When an oxygen divacancy (Va_O–Va_O) in MgO (charge +1, spin 1/2, about D2h symmetry, nucleus: Mg with 5 O at 2.05 to 2.10 Å, 3.09 Å from the atom with the most spin, mean of 4 alike) is calculated with DD-PBE0 on HSE06 geometries (remark: the isotropic part lacks core polarization), the isotropic ²⁵Mg hyperfine coupling a is -7.84 MHz and the axial ²⁵Mg hyperfine coupling b (A∥ = a + 2b) is -0.96 MHz.